crystal & case & functional & minimum Al-Al interatomic distance in the cluster [Å] & shortest adsorbate–Te(surface) distance [Å] & q$_B$(cluster) [e] & total Hirshfeld spin moment of the cluster [μB] & cluster–substrate binding energy excluding the relaxation of the detached cluster (positive = bound) [eV] \\
\hline
Al_5 on single-layer MoTe$_2$ & lowest heaped or upright form & r2SCAN+rVV10 & 2.57 & 2.84 & 0.83 & 0.4 & 1.97 \\